Computed values

HfRhPtAl (I-4m2), Ga substituting for Al, 1 in 8 | OFR2 | substitutional energy: 0.37 eV
SbP5 (P21/m), (001) surface, 5.4 Å film | PBEsol+D3(BJ) | electron affinity χ: 4.29 eV
trigonal Nb₃V₂CN₄ (P3m1), neutral N vacancy defect (site 2 of 4), 40-atom cell | GGA-PBEsol | average DOS within approximately ±0.4 eV of the Fermi level: 0.433 states/eV per atom
SrMgZnGe2 (I-4m2) | GGA-PBEsol | lowest zone-centre optic mode frequency (negative when imaginary): 52.89 1/cm
monoclinic Co₃NiB₄ (Cm) | r²SCAN | average DOS within approximately ±0.4 eV of the Fermi level: 0.405 states/eV per atom | mixing energy relative to NiB and CoB in the Cmcm structure: -3.663 meV atom⁻¹
orthorhombic Ta₄Pd (Fmmm) | r2SCAN+SOC | calculated band-gap energy: 0.00 eV
tetragonal ZrTiCu (P4/nmm), Hf dopant on a Ti site, 1 in 8 | GGA-PBEsol | average DOS within approximately ±0.4 eV of the Fermi level: 0.771 states/eV per atom
trigonal Nb₃CrAl₂C₂ (P3m1), neutral Al vacancy defect (12-fold site), 32-atom cell, from the pure elements | HSE (remark: doubtful: it includes the strain energy of another functional's geometry) | E_form: 3.64 eV
monoclinic La₇RuPt₄ (Cm) | HISS | average DOS within approximately ±0.4 eV of the Fermi level: 0.586 states/eV per atom
cubic Rb₂CdNiF₆ (Fm3̄m) | GGA-PBEsol (remark: not the ground state) | mean atomic volume: 15.0 Å³/atom
orthorhombic Au₂CuZrTe₄ (Fmm2) | r2SCAN+rVV10 | calculated band-gap energy: 0.00 eV
monoclinic Ca₂GaAl₂ (C2/m), neutral Ga antisite on the Al site (9-fold site), 30-atom cell, from the pure elements | r2SCAN+SOC | E_form: -0.60 eV